Calculated properties

NiAs-type PtSn [P63/mmc, no. 194], (11-20) slab, 8.2 Å thick film by GGA-PBEsol → surface energy γ 1.26 J/m^2